Simulation summary

Task: estimate the BEEF-vdW result for Y2GeMoO8 (I-4).
Answer: calculated width of the largest electronic gap close to EF 2.332 eV and calculated HOMO-LUMO energy gap ΔEHL 2.332 eV

Task: estimate the HSE06 result for magnesium on the copper site (Mg_Cu) in NbCu3S3Se (R3m, No. 160) (1-in-12 replacement).
Answer: calculated width of the largest electronic gap close to EF 1.678 eV, calculated HOMO-LUMO energy gap ΔEHL 0.333 eV, total magnetization of the cell 1 Bohr magnetons and maximum local spin moment 0.500 Bohr magnetons

Q: What does HSE06 give for cobalt on the aluminum site (Co_Al) in K2H2AlOF5 (Cmcm, No. 63) (1-in-4 replacement)?
A: The calculated width of the largest electronic gap close to EF is 4.000 eV, the calculated HOMO-LUMO energy gap ΔEHL is 4.000 eV, the total magnetization of the cell is 4 Bohr magnetons and the maximum local spin moment is 3.285 Bohr magnetons.

Task: estimate the HISS result for silicon on the antimony site (Si_Sb) (site 1 of 2) in Ba3Sb2O (Pbam, No. 55) (1-in-16 replacement) (remark: doubtful).
Answer: calculated width of the largest electronic gap close to EF 0.552 eV and calculated HOMO-LUMO energy gap ΔEHL 0.552 eV